Calculated properties

HSE06 gives ordered Mg0.5Zn0.5CuAs in P4mm, No. 99 a density of 6.27 g/cm³.